First-principles data

* hexagonal InMg$_{2}$ (space group P$\bar{6}$2m), (10$\bar{1}$0) surface, Mg termination above In, Mg and InMg2: r²SCAN surface energy 0.66 J/m²
* monoclinic VMgN$_{2}$ (space group P2/c), (1 0 $\bar{1}$) surface, VMgN2 termination above VMgN2: r²SCAN surface energy 1.10 J/m²
* orthorhombic IrBa$_{2}$O$_{5}$ (space group Pnma), (1 0 0) surface, Ba (out of BaIr) termination above 2 O, O, Ir (out of BaIr) and BaO: r²SCAN surface energy 0.68 J/m²
* trirutile MgBi$_{2}$O$_{6}$, (1 1 0) surface, 3 O termination above Bi$_{4}$Mg$_{2}$O$_{6}$: r²SCAN surface energy 1.03 J/m²
* monoclinic GaTe (space group C2/m), (2 0 $\bar{1}$) surface, Te termination above Te and Te: r2SCAN+rVV10 surface energy 0.13 J/m²
* orthorhombic CuZrHfSi$_{4}$ (space group Cmcm), (0 1 0) surface, Si termination above Hf: r²SCAN surface energy 1.82 J/m²
* delafossite GaCuO$_{2}$, (01$\bar{1}$2) surface, O termination above CuGa: r²SCAN surface energy 0.86 J/m²
* triclinic Fe$_{2}$Rb$_{4}$S$_{5}$ (space group P$\bar{1}$), (0 1 $\bar{1}$) surface, Rb termination above 2 Rb: r2SCAN+rVV10 surface energy 0.28 J/m²